Calculated properties

α-cristobalite SiO2(101) with 4.9 single silanols per nm², Sn atom (in C4H13N2OSn; bonded to O and 2 N, and to O of the surface) of the adsorbed product of the step O-Sn(NMe2)3* + H2O → O-Sn(NMe2)2(OH)* + HNMe2 (earlier: Sn(NMe2)4 binds at O-H and loses NMe2 as HNMe2), coverage 0.61 per nm² / HSE06 ΔSCF on r2SCAN+rVV10 geometries (remark: not checked against measurements; the product may have lower forms) / core-level Sn 3d5/2 binding-energy shift (relative to Sn bonded to 4 N in gaseous Sn(NMe2)4) 1.37 eV
gaseous tetrakis(ethylmethylamido)tin (Sn(NEtMe)4), Sn atom (bonded to 4 N), isolated gas-phase molecule / r2SCAN ΔSCF on r2SCAN+rVV10 geometries / core-level Sn 3d5/2 binding-energy shift (relative to Sn bonded to 4 C in gaseous SnMe4) 0.12 eV / initial-state part of the Sn 3d5/2 shift (relative to Sn bonded to 4 C in gaseous SnMe4) 0.44 eV / final-state (screening) part of the Sn 3d5/2 shift (relative to Sn bonded to 4 C in gaseous SnMe4) -0.32 eV